Formula	Symmetry	Case	Theory	Remark	Result
HfIr2NiSi4	Pm	biaxially strained by -1.6% in the (010) plane	PBE	-	density of states within about 0.2 eV of the Fermi energy 0.498 states/eV per atom; strain energy per atom 4.974 meV/atom; average in-plane normal stress (+ tensile, − compressive) -3.421 GPa
CaZn2Cu3	Cmmm	-3% uniaxial strain along [100]	PBEsol	doubtful: the k-mesh, or the interpolation on it, may be too coarse	density of states within about 0.2 eV of the Fermi energy 0.459 states/eV per atom
Co3Ni4Cu3	P3m1	biaxially strained by -3% in the (0001) plane	r²SCAN	-	density of states within about 0.2 eV of the Fermi energy 0.703 states/eV per atom; spin polarisation in the vicinity of the Fermi level -58.04 %; maximum site-projected spin moment 1.988 μB
1T-PtSe2	P-3m1	-	r²SCAN	-	density of states within about 0.2 eV of the Fermi energy 0.191 states/eV per atom; ⟨v_F⟩ 4.689 10⁵ m/s
Pt3IrGe2Si2	Pm	-	LDA	-	density of states within about 0.2 eV of the Fermi energy 0.251 states/eV per atom
Ir2PtPdSi4	Pm	biaxially strained by +0.8% in the (001) plane	PBEsol	-	density of states within about 0.2 eV of the Fermi energy 0.167 states/eV per atom; strain energy per atom 1.919 meV/atom; average in-plane normal stress (+ tensile, − compressive) 2.744 GPa
NaTiS2	R-3m	constrained to the NaCrS2 lattice	r2SCAN+rVV10	-	density of states within about 0.2 eV of the Fermi energy 0.314 states/eV per atom; ⟨v_F⟩ 2.623 10⁵ m/s; spin polarisation in the vicinity of the Fermi level 72.17 %; maximum site-projected spin moment 0.838 μB
GeTiCSn	Pmm2	biaxially strained by +1% in the (001) plane, cell otherwise fixed	PBE	-	density of states within about 0.2 eV of the Fermi energy 0.660 states/eV per atom; strain energy per atom 1.771 meV/atom; average in-plane normal stress (+ tensile, − compressive) 1.455 GPa
InS	Fm-3m	-	optB86b-vdW	-	density of states within about 0.2 eV of the Fermi energy 0.500 states/eV per atom; ⟨v_F⟩ 7.611 10⁵ m/s; relative total energy (P63/mmc phase taken as zero) 59.15 meV/atom
hcp Mg	P63/mmc	0.5 GPa	PBE	-	density of states within about 0.2 eV of the Fermi energy 0.429 states/eV per atom; directionally averaged bare plasma frequency 7.763 eV; Drude ħω_p (ab-plane component) 7.583 eV; ω_p ∥ c 8.110 eV; product of resistivity and electron mean free path, averaged over directions 9.400 10⁻¹⁶ Ω m²; ρλ figure of merit for basal-plane transport 9.678 10⁻¹⁶ Ω m²
Sn2Si3C4Ge	R3m	-0.5% biaxial strain in the (0001) plane	r²SCAN	-	density of states within about 0.2 eV of the Fermi energy 0.091 states/eV per atom
B2 MgAg	-	-	PBE	-	density of states within about 0.2 eV of the Fermi energy 0.294 states/eV per atom; ⟨v_F⟩ 12.80 10⁵ m/s